{"formula": "BF3", "sg": "P63/m", "xc": "CCSD(T) on pairs of molecules (with Hartree-Fock, MP2 and D4 for the rest)", "lattice energy from coupled cluster with singles, doubles and perturbative triples [kJ mol⁻¹]": 22.7}
{"formula": "CrLiRb2F6", "sg": "Fm-3m", "xc": "r2SCAN+U", "calculated smallest direct band-gap energy Eg,dir [eV]": 4.02}
{"formula": "TaFeSe3", "sg": "P21/m", "xc": "r2SCAN+rVV10", "magnetic moment per atom [μB/atom]": 0.00}
{"formula": "AlTi5Y2Ge2", "sg": "I4/mmm", "xc": "PBE", "volumetric mass density [g/cm^3]": 5.08, "formation energy with respect to competing phases [meV per atom]": 25, "E_coh [eV per atom]": 5.09, "D(EF) [per eV per atom]": 1.34}
{"formula": "Li2SrAs2", "sg": "I4/mmm", "xc": "r2SCAN", "atomic volume [Å³/atom]": 20.5}
{"formula": "NiCuO2", "sg": "P3121", "xc": "r2SCAN", "atomic volume [Å³/atom]": 9.3}
{"formula": "Rh2YSi2", "sg": "I4/mmm", "xc": "r2SCAN", "volumetric mass density [g/cm^3]": 7.17, "formation energy with respect to competing phases [meV per atom]": -101, "E_coh [eV per atom]": 6.06, "D(EF) [per eV per atom]": 0.44}
{"formula": "Ru2CaSrO6", "sg": "Pmc21", "xc": "r2SCAN", "magnetic moment per atom [μB/atom]": 0.40}
{"formula": "VO", "sg": "Cmcm", "xc": "r2SCAN+U", "max. atomic moment [μB]": 2.15, "μ_0M_s [T]": 0.00, "energy of the lowest non-ferromagnetic order relative to the ferromagnetic state [meV per magnetic atom]": -423.3}
{"formula": "Ni2MgC", "sg": "P4/mmm", "xc": "r2SCAN", "max. atomic moment [μB]": 0.29, "μ_0M_s [T]": 0.15, "absolute spin polarisation at the Fermi level [%]": 20, "energy of the lowest non-ferromagnetic order relative to the ferromagnetic state [meV per magnetic atom]": 5}
{"formula": "MoFeCl6", "sg": "Cc", "xc": "r2SCAN+rVV10", "magnetic moment per atom [μB/atom]": 0.25}
{"formula": "BaK2P6", "sg": "P6/mmm", "xc": "HSE06", "calculated bandgap [eV]": 1.42}
{"formula": "NH4I phase IV", "xc": "HSE06", "calculated bandgap [eV]": 4.44}
{"formula": "CsK2As", "sg": "P4/mmm", "xc": "PBE", "magnetic moment per atom [μB/atom]": 0.00}
{"formula": "Ru2YSi2", "sg": "I4/mmm", "xc": "r2SCAN", "magnetic moment per atom [μB/atom]": 0.00}
{"formula": "AlFe4Sc3Ge", "sg": "I212121", "case": "transition: Curie", "xc": "PBE force theorem", "force-theorem Weiss temperature [K]": 924, "width of the magnon spectrum from force-theorem calculations [meV]": 556, "spin-wave stiffness constant (magnetic force theorem) [meV Å²]": 371}